Computed values

Compound, Space group, System, Theory, Remark, Result
polar orthorhombic hafnium dioxide, Pca21, Gd_Hf, r2SCAN with HSE06 band edges + a polaron self-interaction correction, a charge may not be stable; the host's gap may be too narrow; the carriers probably lie mostly on the host's atoms; this method missed its lab check; 4f levels left out, acceptor ionization energy (0/−1) 0.80 eV; (0/−1) level's depth below the conduction band minimum 5.29 eV
HZO, P21, "Y_Zr, atomically ordered alloy", r2SCAN with HSE06 band edges + a polaron self-interaction correction, the carriers may be the host's own; a charge may not be stable; less sure for a partly filled d or f shell; the host's gap may be too narrow; the carriers probably lie mostly on the host's atoms; this method missed its lab check, (+1/0) level relative to the valence band maximum 0.57 eV; donor ionization energy (+1/0) 5.13 eV
corundum (aluminium oxide), -, Na_Al, DD-RSH-CAM, the host's gap may be too wide, acceptor ionization energy (0/−1) 1.88 eV; (0/−1) level's depth below the conduction band minimum 8.10 eV; (−1/−2) level relative to the valence band maximum 2.88 eV; (−1/−2) level's depth below the conduction band minimum 7.10 eV
4H-silicon carbide, -, "Hf_C, substitutional site 2b, coordination number 4 with Si ligands, mean bond length at the site 1.88 Å", r2SCAN with HSE06 band edges, "spin-orbit coupling matters here, and is left out; less sure for a partly filled d or f shell; the host's gap may be too narrow", (+2/+1) level relative to the valence band maximum 2.00 eV; (+2/+1) level's depth below the conduction band minimum 1.14 eV; (+1/0) level relative to the valence band maximum 2.38 eV; donor ionization energy (+1/0) 0.76 eV; acceptor ionization energy (0/−1) 3.01 eV; (0/−1) level's depth below the conduction band minimum 0.13 eV
diamond cubic silicon, Fd-3m, "Se_Si-Se_Si pair, μ_tot(q = +1) = 1 μB, μ_tot(q = 0) = 0 μB", HISS, depends on the cell's size; this method missed its lab check, (+1/0) level relative to the valence band maximum 1.29 eV; donor ionization energy (+1/0) 0.13 eV
monoclinic ZrO2, P21/c, "F on O's site next to a vacancy of O, in its lowest form at each charge", DD-r2SCAN, not checked against measurements, "acceptor ionization energy (0/−1) 5.57 eV; dε(0/-1)/dP, referenced to the VBM 13 meV/GPa; linear pressure coefficient of E_CBM − ε(0/-1) -11 meV/GPa"
aluminum antimonide, F-43m, H_i, r2SCAN+rVV10 with HSE06 band edges, "spin-orbit coupling matters here, and is left out", (+1/−1) level relative to the valence band maximum 0.66 eV; (+1/−1) level's depth below the conduction band minimum 1.10 eV
β-silicon nitride, P63/m, "N_Si, most stable geometry for each charge state", DFT (r2SCAN), not checked against measurements, "acceptor ionization energy (0/−1) 1.50 eV; dε(0/-1)/dP, referenced to the VBM 42 meV/GPa; linear pressure coefficient of E_CBM − ε(0/-1) -28 meV/GPa"